NbPd2 [Immm, No. 71] by DFT-PBEsol → transverse speed of sound in a polycrystal 2.823 km/s, elastic Debye temperature 379.9 K